Y3NiPt2 (P21/m); r2SCAN; second-order elastic constant C44: 36.4 GPa; second-order elastic constant C55: 31.1 GPa; second-order elastic constant C66: 44.2 GPa; second-order elastic constant C15: -2.2 GPa; second-order elastic constant C25: 0.6 GPa; second-order elastic constant C35: 4.6 GPa
AuPdTa₃ (I4mm, no. 107); r2SCAN; formation enthalpy: -0.3 eV/atom
AcBa₂NbO₆ (R3̄, no. 148); r2SCAN; energy separation between the two highest valence bands: 0.00 eV
AgAl₃Ca₃Sn₂ (P6̄2m, no. 189); r2SCAN; nearest-neighbour Ag–Al distance: 2.82 Å; nearest-neighbour Al–Sn distance: 2.90 Å; nearest-neighbour Ca–Ag distance: 3.05 Å
Ag₂Cl₆RbSb (R3, no. 146); r2SCAN+rVV10; m_e* (∥ ab): 1.0 mₑ; electron effective mass along c: 12 mₑ
B₂Co₅Ta₂Zn (P4/mbm, no. 127); r2SCAN; formation enthalpy: -0.3 eV/atom
Fe₄Ge₂Si₂Ti₃ (Immm, no. 71); r2SCAN; volume magnetization μ_0M: 0.59 T; spin polarization at the Fermi level: -20 %
FeSb₂Se₄ (C2/m, no. 12); r2SCAN+rVV10; Fe 3d orbital occupancy per atom: 6.4; occupied Fe 3d band centre relative to the VBM: -3.06 eV; Sb 5s orbital occupancy per atom: 1.9; occupied Sb 5s band centre relative to the VBM: -9.03 eV; Sb 5p orbital occupancy per atom: 2.5; Se 4p orbital occupancy per atom: 4.6
GeIrSr (P6₃/mmc, no. 194); r2SCAN; average atomic basin volume of strontium from Bader analysis: 19.1 Å3; average atomic basin volume of iridium from Bader analysis: 30.6 Å3; average atomic basin volume of germanium from Bader analysis: 21.2 Å3
P₂SrZr (R3̄m, no. 166); r2SCAN; reflectivity (450 nm): 24 %; reflectivity (550 nm): 41 %; reflectivity (633 nm): 43 %; reflectivity (650 nm): 43 %
CrLaO₄ (I4₁/amd, no. 141); HSE06; theoretical E_g: 2.2 eV
Rb₃Se₂Te (P6̄2m, no. 189); r2SCAN+rVV10; theoretical minimum direct band gap: 1.30 eV; theoretical electronic band gap E_g with SOC included: 0.60 eV
BiGdPt (F4̄3m, no. 216); r2SCAN+rVV10; formation enthalpy: -1.1 eV/atom
Ca₃In₄Pd₄ (Immm, no. 71); r2SCAN; absorption cross section per unit volume of a small sphere in water from 400 to 700 nm: 26 μm²/μm³; absorption cross section per unit volume of a small sphere in water from 700 to 1350 nm: 4.7 μm²/μm³
CsMgMoCl6 (P312); r2SCAN+U+rVV10; effective mass of electrons: 9.40 mₑ
In₂NiRh (P4/mmm, no. 123); r2SCAN; absorption cross section per unit volume of a small sphere in water from 400 to 700 nm: 22 μm²/μm³; absorption cross section per unit volume of a small sphere in water from 700 to 1350 nm: 8.0 μm²/μm³
Al₂CoMnPt₂Ti₂ (P4̄m2, no. 115); r2SCAN; highest spin moment in any atom-centred sphere: 1.65 μ_B
YRhIn4 (Cmcm); r2SCAN; In 5p orbital occupancy per atom: 2.0; normalized first moment of the occupied In 5p projected density of states about E_F: -3.22 eV
C12H16N2O4S (C2); r2SCAN+rVV10; nearest-neighbour H–N distance: 1.03 Å; nearest-neighbour C–H distance: 1.08 Å; nearest-neighbour C–C distance: 1.39 Å; nearest-neighbour O–S distance: 1.47 Å
Ca₂Mg₃Si₄ (C2/m, no. 12); HSE06; theoretical E_g: 0.0 eV
C₃H₁₂BiCl₃N₆S₃ (Cc, no. 9); HSE06; theoretical minimum direct band gap: 4.08 eV; theoretical electronic band gap E_g with SOC included: 3.19 eV; theoretical direct gap E_g,dir with spin-orbit coupling included: 3.19 eV
AuGeRbS₃ (C2/m, no. 12); r2SCAN+rVV10; electron effective mass along b: 0.25 mₑ; electron effective mass along c: 1.1 mₑ; m_e* (⊥ bc): 1.6 mₑ
Ca₂Cu₄Sb₃Sn (P4̄m2, no. 115); r2SCAN; Bader partial charge averaged over Ca sites: 1.44 e; Bader partial charge averaged over Cu sites: -0.19 e; Bader partial charge averaged over Sn sites: -0.07 e; Bader partial charge averaged over Sb sites: -0.68 e
MnRuTaTi (P4mm, no. 99); r2SCAN; plasma energy: 3.66 eV; square root of the mean-square Fermi velocity: 5.72 ×10⁵ m/s; ρ_0λ product: 23.3 ×10⁻¹⁶ Ω m²; lowest free-carrier plasma energy: 3.28 eV; max. plasma freq.: 3.83 eV; product of bulk resistivity and mean free path (ρ_0λ) along the optimal axis: 21.7 ×10⁻¹⁶ Ω m²